First-principles data

Within PBEsol, the (10-10) surface of Si2CGe (P63mc) (14.7 Å film) is found to have a vacuum work function of 4.90 eV.